First-principles data

compound	symmetry	case	theory	remark	defect formation enthalpy ΔHf [eV]
monoclinic TaWS3Se	Pm	neutral S vacancy (site 2 of 6), 24-atom supercell, elemental reference states	MACE-MPA-0 (machine-learned potential)	doubtful: it includes the strain energy of another functional's geometry	2.95
hexagonal scandium ruthenium phosphide (ScRu6P4)	P-6m2	neutral Ru vacancy (11-fold site), 33-atom supercell, elemental reference states	rMS-RPBEl	doubtful: it includes the strain energy of another functional's geometry	1.73
Y3Ir2Pd	Cmmm	neutral Ir vacancy, 24-atom cell, from the pure elements	MACE-MPA-0 (machine-learned potential)	-	1.29
tetragonal Al4CN2O	I-42m	neutral C vacancy, 40-atom supercell, elemental reference states	r2SCAN+D4	-	4.29